rhombohedral AgInSe$_2$ (R$\bar{3}$m) (lattice fixed to that of NaInSe$_2$) was studied in PBEsol, where its mean distance to the nearest neighbour equals 2.861 Å and its mean distance from the Ag site to its 6 nearest neighbours equals 2.922 Å. Within PBE, Ta2NbB6 (R-3m) (remark: doubtful) is found to have a density of states within about 0.4 eV of the Fermi level of 0.324 states/eV per atom.